When an O atom (bonded to 2 In and 2 Zn at 1.96 to 2.18 Å) in amorphous In-Ga-Zn oxide (In:Ga:Zn = 3:1:1) (defect-free, quenched sample 2) is calculated with r²SCAN (remark: such values missed their lab check; a learned potential made the glass), the nuclear quadrupole coupling constant C_Q of ¹⁷O is -3.31 MHz and the η (EFG) is 0.66.

We ran HSE06 on r2SCAN geometries on an O atom (bonded to 2 In and 2 Zn; 2.82 Å from the defect) at an O vacancy (charge 0; the missing O was bonded to 3 In and 1 Ga; nearest metals Ga at 1.4 Å, In at 1.9 Å, In at 2.2 Å, In at 2.6 Å and Ga at 3.4 Å) in amorphous InGaZnO4 (remark: such values missed their lab check; a learned potential made the glass) and found that its nuclear quadrupole coupling constant C_Q of ¹⁷O is 3.44 MHz.

When an O atom (neighbours Ga at 1.88 Å (which has 5 O), Zn at 2.02 Å (5 O), In at 2.21 Å (6 O), In at 2.38 Å (4 O); 3.44 Å from the defect) at an O vacancy (charge 0; the missing O was bonded to 1 In, 1 Ga and 2 Zn; nearest metals Zn at 1.7 Å, In at 1.7 Å, Ga at 2.0 Å, Zn at 2.4 Å and Zn at 3.5 Å) in a-InGaZnO (In:Ga:Zn = 2:1:3) is calculated with r²SCAN (remark: such values missed their lab check; a learned potential made the glass; it may ionize in a larger cell; includes a lasting rearrangement of the glass), the nuclear quadrupole coupling constant C_Q of ¹⁷O is -3.27 MHz and the η (EFG) is 0.54.

When an O atom (bonded to 1 In, 1 Ga and 1 Zn; 3.03 Å from the defect) at interstitial H (charge -1; as H on metal; nearest metals Zn at 1.6 Å, Zn at 1.7 Å, Ga at 2.8 Å, Zn at 3.3 Å and Ga at 3.3 Å) in amorphous In-Ga-Zn oxide (In:Ga:Zn = 2:1:2) is calculated with r²SCAN (remark: such values missed their lab check; a learned potential made the glass; usually not the lowest form at this charge), the nuclear quadrupole coupling constant C_Q of ¹⁷O is 4.88 MHz and the η (EFG) is 0.28.

We ran r²SCAN on an O atom (bonded to 2 In and 1 Ga at 1.87 to 2.32 Å) in a-InGaZnO (In:Ga:Zn = 4:2:3) (defect-free, quenched sample 1) (remark: such values missed their lab check; a learned potential made the glass) and found that its nuclear quadrupole coupling constant C_Q of ¹⁷O is 5.04 MHz and its η (EFG) is 0.47.

We ran r²SCAN on an O atom (bonded to 5 Zn; 3.56 Å from the defect) at interstitial H (charge +1; as a hydroxyl; nearest metals Zn at 2.4 Å, Zn at 2.5 Å, Zn at 2.5 Å, Zn at 2.6 Å and Zn at 2.7 Å) in amorphous In-Zn mixed oxide with a molar In-to-Zn ratio of 1:5 (remark: such values missed their lab check; a learned potential made the glass; includes a lasting rearrangement of the glass) and found that its nuclear quadrupole coupling constant C_Q of ¹⁷O is 1.40 MHz and its η (EFG) is 0.18.

We ran HSE06 on r2SCAN geometries on an O atom (bonded to 1 Ga and 2 Zn; 3.69 Å from the defect) at interstitial H (charge -1; as a hydroxyl; nearest metals Zn at 2.4 Å, Zn at 2.4 Å, Zn at 2.6 Å, Zn at 2.7 Å and In at 2.7 Å) in a-InGaZnO (In:Ga:Zn = 1:3:6) (remark: such values missed their lab check; a learned potential made the glass; it may ionize in a larger cell; metals trap two of the electrons, and in HSE06 such forms are almost never as stable as charge +1) and found that its nuclear quadrupole coupling constant C_Q of ¹⁷O is 3.57 MHz.

We ran r2SCAN with semicore states on an O atom (bonded to 1 In and 2 Ga at 1.84 to 2.14 Å) in a-InGaZnO (In:Ga:Zn = 2:2:1) (defect-free, quenched sample 4) (remark: such values missed their lab check; a learned potential made the glass) and found that its nuclear quadrupole coupling constant C_Q of ¹⁷O is 5.56 MHz.

We ran LAK on r2SCAN geometries on an O atom (bonded to 4 Ga; 3.49 Å from the defect) at interstitial H (charge -1; as a hydroxyl; nearest metals Ga at 2.0 Å, Ga at 2.5 Å, Ga at 2.5 Å, Ga at 3.1 Å and Ga at 3.7 Å) in amorphous Ga2O3 (remark: such values missed their lab check; a learned potential made the glass; metals trap two of the electrons, and in HSE06 such forms are almost never as stable as charge +1; the sign means little, as η is near 1) and found that its nuclear quadrupole coupling constant C_Q of ¹⁷O is -2.90 MHz.

We ran LAK on r2SCAN geometries on an O atom (bonded to 1 In and 3 Zn; 3.71 Å from the defect) at an O vacancy (charge +2; the missing O was bonded to 1 In, 1 Ga and 2 Zn; nearest metals Zn at 1.8 Å, In at 2.3 Å, Zn at 2.5 Å, Zn at 3.0 Å and Ga at 3.1 Å) in amorphous In-Ga-Zn oxide (In:Ga:Zn = 1:1:2) (remark: such values missed their lab check; a learned potential made the glass; includes a lasting rearrangement of the glass) and found that its nuclear quadrupole coupling constant C_Q of ¹⁷O is -2.37 MHz.